Computed values

HSE predicts that A15 Mo3Si (Pm-3n) (fixed Ti3Si cell) (remark: without LO-TO splitting) has an ω_max(Γ) of 298 cm-1.
PET-OMAD-S (machine-learned potential) gives Al2Ga2NAs3 (Cm) (remark: without LO-TO splitting) an ω_max(Γ) of 515 cm-1.
GGA-PBEsol gives AgRhS2 (P3m1) (remark: without LO-TO splitting) an ω_max(Γ) of 403 cm-1.
GGA-PBEsol predicts that In5Ga2N7 (I-4m2) (remark: without LO-TO splitting) has an ω_max(Γ) of 610 cm-1.